W2NiIr4Ga (space group P4/mmm)
functional: r2SCAN meta-GGA
shear modulus: 155 GPa
Young's modulus: 396 GPa

tetragonal Al2NiRe2 (space group I4/mmm, #139)
functional: r2SCAN meta-GGA
shear modulus: 130 GPa
Young's modulus: 328 GPa

tetragonal LaRh2SiSn (space group P4/nmm, #129)
functional: r2SCAN meta-GGA
shear modulus: 48 GPa
Young's modulus: 129 GPa

La4LuS4Cl (space group I4/m)
functional: r2SCAN meta-GGA
shear modulus: 35 GPa
Young's modulus: 91 GPa

monoclinic Br4Cs2O2U (space group P21/c, #14)
functional: r2SCAN meta-GGA
shear modulus: 4 GPa
Young's modulus: 12 GPa

VNiB (space group Cmcm)
functional: DFT (PBE)
shear modulus: 150.7 GPa
Young's modulus: 374 GPa

VCrReMn (space group P4/nmm), no spin
functional: r2SCAN meta-GGA
shear modulus: 137 GPa
Young's modulus: 354 GPa

tetragonal Ga5NiSc (space group P4/mmm, #123)
functional: r2SCAN meta-GGA
shear modulus: 48 GPa
Young's modulus: 124 GPa